First-principles data

formula, symmetry, case, theory, remark, result
bare RuAl(110), -, "C atom (bonded to 3 H and C; one of 2 alike) of intact adsorbed tricarbonyl(2,3-dimethylbutadiene)ruthenium, coverage 1.00 per nm²", r²SCAN ΔSCF on r²SCAN+rVV10 geometries, "not checked against measurements; at best metastable, as a reacted form is lower", "initial-state part of the C 1s shift (relative to C bonded to 3 H and C in gaseous Ru(dmbd)(CO)3, after adding the adsorbate-free surface's work function) 0.07 eV"
CaF2(111), -, "reaction Ca* + F* + CH3COOH(g) → Ca(CH3COO)* + HF(g) at a top Ca atom (originally bonded to 7 F), 1.52 nm² cell", HSE06-D3(BJ)//r²SCAN+rVV10, not checked against measurements, reaction energy of the ligand's uptake 0.04 eV
beta-Si3N4, -, "C_N–C_N, charge -1, spin 1/2, on the N site with 3 Si at a mean 1.73 Å and the N site with 3 Si at a mean 1.73 Å, about C3h symmetry, nucleus: Si with 4 N at 1.73 Å, 3.88 Å from the atom with the most spin, mean of 3 alike", PBEsol on HSE06 geometries, this charge is never the stable one, net spin on the atom (in its Voronoi cell) 0.000 electrons
α-cristobalite SiO2 (101) with a trimethylsiloxy grafting density of 2.4 nm⁻² and a surface OH density of 2.4 nm⁻², -, "surface Si atom (bonded to O and 2 C, and to F of the adsorbate; 1.4 Å below the adsorbate-free surface's top heavy atom) beside reacted SiF4 (split into CH3F3Si (with CH3 from the slab, with no bond to the surface) and F (on Si)), adsorbed at an areal density of 0.61/nm²", PBEsol ΔSCF on r²SCAN+rVV10 geometries, "its lab check passed, but had no case like this; one of several forms of this termination; other products may be lower", "core-level Si 2p3/2 binding energy (from the vacuum level of the adsorbate-free surface, calibrated to one measured line) 107.18 eV; core-level Si 2p3/2 binding-energy shift (relative to the substrate's own line) -0.40 eV"
cubic Sc2O3, -, "F_i defect, ground-state configuration along the migration path", r2SCAN meta-GGA, not checked against measurements, "relaxation volume (charge -1, Fermi level at the valence band top) 6.6 Å³; relaxation volume (charge -1, Fermi level at the conduction band bottom) 5.3 Å³"
non-crystalline In–Ga–Zn oxide with [In]:[Ga]:[Zn] = 5:1:6, -, "O atom (bonded to 2 In and 2 Zn; 3.11 Å from the defect) at interstitial H (charge +1; as a hydroxyl; nearest metals Zn at 2.4 Å, Zn at 2.6 Å, In at 2.7 Å, In at 2.9 Å and Zn at 3.0 Å)", r2SCAN meta-GGA, "not checked against measurements; a learned potential made the glass; without the cell's charged background, about 0.2 eV higher per unit of positive charge; with the core hole its sign may differ", initial-state O 1s binding-energy shift (relative to its element's mean in the defect-free film) -0.16 eV; initial-state O 1s binding-energy shift (relative to the same atom without the defect) 0.01 eV
"the aqueous cleavage of the Si-Si bond of SiH2-Si on an edge of a ten-atom cage cut from silicon and capped with H, as on a (100) face (a cluster model of silicon) by F⁻", -, "3 further explicit waters, etchant at 1 mol/L, an alternative to the lowest path found, direct path with no adduct", ωB97M-V/C-PCM//B3LYP-D4, "this method missed its lab check; rough, as a constrained structure stands in for a saddle", Gibbs energy barrier at 25 °C (largest rise from the reactants or any minimum reached first) 87.6 kJ/mol
zircon (ZrSiO4), -, "V_Zr defect, charge +1, spin 1/2, about C1 symmetry, nucleus: Si with 4 O at 1.60 to 1.70 Å, 1.7 Å from the atom with the most spin", HSE06 hybrid DFT, the state is in doubt, net spin on the atom (in its Voronoi cell) -0.005 electrons; net s spin on the atom (in its PAW sphere) -0.004 electrons; net p spin on the atom (in its PAW sphere) -0.009 electrons; net d spin on the atom (in its PAW sphere) 0.002 electrons
"InGaZnO4 (amorphous, quench rate = 3 K/ps)", -, "O atom (bonded to 1 In and 3 Zn; 3.40 Å from the defect) at interstitial H (charge +1; as a hydroxyl; nearest metals Ga at 2.3 Å, Ga at 2.7 Å, In at 2.8 Å, Zn at 2.9 Å and In at 3.0 Å)", r2SCAN meta-GGA, such values missed their lab check; a learned potential made the glass; includes a lasting rearrangement of the glass, quadrupole coupling C_Q of ¹⁷O -2.16 MHz; field-gradient asymmetry η 0.52
ligand exchange [Ti(OH)4(H2O)2] + C3H6O3 → [Ti(C3H4O3)(OH)2(H2O)2] + 2 H2O in water, -, "ligand, in any protonation state: L-lactate", ωB97M-V/SMD//B3LYP-D4 with 12 explicit outer waters, "not checked against measurements, and ωB97M-V/SMD's mean absolute error on binding constants is 1.8 log units", log10 of the equilibrium constant at 25 °C 14.4; standard Gibbs energy of reaction at 25 °C -81.9 kJ/mol
3C-SiC, F-43m, Sr on Si's site, r2SCAN meta-GGA, -, "distance from the Sr atom to its nearest neighbour, C (charge +1) 2.33 Å; displacement of the Sr atom from the lattice site (charge +1) 0.12 Å; distance from the Sr atom to its nearest neighbour, C (charge -1) 2.28 Å; displacement of the Sr atom from the lattice site (charge -1) 0.21 Å"
AlH3/Cu(111), -, -, detailed balance with unit sticking on r²SCAN+rVV10//rev-vdW-DF2, "the same calculation in rev-vdW-DF2 missed its lab check on binding energies; some starts fell apart, so it may be short-lived", log10 of the desorption rate constant in s⁻¹ (200 °C) -7.2; log10 of the desorption rate constant in s⁻¹ (300 °C) -3.1; log10 of the desorption rate constant in s⁻¹ (400 °C) -0.3